- SrMg2Pd (Cmcm): MACE-MPA-0 (machine-learned potential) formation energy per atom -0.47 eV atom⁻¹
- Mn2Fe5Co (Imm2): MEAM (force field) compression modulus 172 GPa
- RhPt6Ag3 (P3m1): AM05 density of states N(E) averaged over approximately EF ± 0.2 eV 1.170 states/eV per atom, spin polarisation in the vicinity of the Fermi level 0.94 %, highest spin moment of any atom 0.148 Bohr magnetons
- MnFe5Pd2 (Pmmm), (001) plane strained biaxially by +2%, remaining dimensions unchanged: r2SCAN meta-GGA average nearest-neighbour interatomic distance 2.578 Å, minimum first-shell coordination distance d_min of Fe 2.540 Å, largest Fe–ligand distance in the first coordination shell 3.276 Å
- CaIrInSn (Cmc2_1), at 2 GPa: OFR2 cell volume per atom 21.4 A^3/atom
- Zr4Cu4Si3Ge (Pm): r2SCAN+rVV10 density of states N(E) averaged over approximately EF ± 0.4 eV 0.409 states/eV per atom
- HfNiGe (Pnma): MS-PBEl (remark: doubtful: it includes the strain energy of another functional's geometry) formation energy per atom -0.80 eV atom⁻¹
- TaW7 (P4/mmm): HSE03 density of states N(E) averaged over approximately EF ± 0.2 eV 0.288 states/eV per atom
- Zr4HfSiN2 (P-6m2), (0001) in-plane biaxial strain of +2.4%: mBEEF density of states N(E) averaged over approximately EF ± 0.2 eV 0.628 states/eV per atom
- LuCrO4 (I4_1/amd), FM: r2SCAN meta-GGA density of states N(E) averaged over approximately EF ± 0.4 eV 0.346 states/eV per atom, spin polarisation in the vicinity of the Fermi level 99.95 %, highest spin moment of any atom 1.032 Bohr magnetons
- Ge2Se3 (Pnma): HSE06 hybrid DFT calculated Eg (direct) 0.553 eV
- Y3Ni2Ag3 (P-62m), -1% biaxial strain in the (0001) plane: DFT (PBEsol) cell volume per atom 19.4 A^3/atom